Calculated properties

PBEsol run on MgPdZn₂ [I4/mmm] finished: wavenumber of the lowest-lying optical phonon at the Brillouin zone centre (negative if imaginary) = 121.5 cm⁻¹, phonon-induced electrical resistivity parallel to the basal plane at 300 K = 6.076 μΩ cm, c-axis resistivity due to electron-phonon scattering at 300 K = 10.49 μΩ cm, λ = 0.254, electronic mean free path ℓ at 300 K = 18.28 nm